Crystal, System, Theory, Remark, Lower limit of lg(r_TiN(100)/r_SiO2) at 150 °C, Lower limit of lg(r_TiN(100)/r_SiO2) at 250 °C, Lower limit of lg(r_TiN(100)/r_SiO2) at 350 °C, Upper limit of log10 of the uptake rate on TiN(100) over that on SiO2 at 150 °C, Upper limit of log10 of the uptake rate on TiN(100) over that on SiO2 at 250 °C, Upper limit of log10 of the uptake rate on TiN(100) over that on SiO2 at 350 °C
bare TiN(100) against amorphous SiO2 terminated by 4.1 OH per nm², "initial uptake of bis(ethylbenzene)molybdenum after the inhibitor butanethiol (100 Pa; a layer with a one-molecule gap in each cell wherever it stays), 10 Pa precursor partial pressure", transition-state theory on optB88-vdW//r2SCAN+rVV10 (no better than guessing on published processes), "r2SCAN+rVV10 missed its lab check on sticking probabilities; first steps on ideal surfaces, not a film's selectivity; one patch of a glass that a learned potential made; the limits are for a further step that takes 1 s or no time; the slab has a lower form; this approach missed its lab check on selectivity; uptake on SiO2 is rough; uptake on TiN(100) is rough", -35.5, -27.8, -23.3, -32.4, -23.5, -17.5